wurtzite AlN (space group P6$_3$mc, hexagonal), Ge–O defect pair (Ge$_\text{Al}$–O$_\text{N}$), charge +1, spin 1/2, about Cs symmetry, nucleus: Al with 1 O at 1.84 Å and 3 N at 1.86 to 1.89 Å, 3.3 Å from the atom with the most spin; HSE06 (remark: this charge is never the stable one); ²⁷Al C$_Q$ 10.4 MHz; EFG asymmetry parameter η 0.30; local spin population from Voronoi analysis 0.001 electrons; spin-up minus spin-down s occupation in the atom's PAW sphere -0.001 electrons
alpha-Al2O3 (space group R-3c), F on O's site next to Zn on Al's site, charge -1, spin 1/2, about C1 symmetry, nucleus: Al with 6 O at 1.85 to 1.98 Å, 4.71 Å from the atom with the most spin; r²SCAN on HSE06 geometries (remark: this charge is never the stable one); ²⁷Al C$_Q$ 2.00 MHz; local spin population from Voronoi analysis 0.010 electrons